Computed values

* Nd2Ta2O7Cl2 (C2/m): r2SCAN average volume of neodymium atoms by Bader partitioning 16.0 Å³, average volume of tantalum atoms by Bader partitioning 9.3 Å³, average volume of oxygen atoms by Bader partitioning 13.0 Å³, average volume of chlorine atoms by Bader partitioning 25.0 Å³
* rhombohedral Cr3 Si1 Ta2 (R-3m, No. 166): r2SCAN average volume of tantalum atoms by Bader partitioning 15.1 Å³, average volume of chromium atoms by Bader partitioning 12.0 Å³, average volume of silicon atoms by Bader partitioning 15.3 Å³
* triclinic Mo1 Nb2 Ti4 (P-1, No. 2): r2SCAN average volume of titanium atoms by Bader partitioning 14.0 Å³, average volume of niobium atoms by Bader partitioning 20.9 Å³, average volume of molybdenum atoms by Bader partitioning 21.6 Å³
* La2MgS4 (Pnma): r2SCAN+rVV10 average volume of lanthanum atoms by Bader partitioning 21.7 Å³, average volume of magnesium atoms by Bader partitioning 6.4 Å³, average volume of sulfur atoms by Bader partitioning 36.6 Å³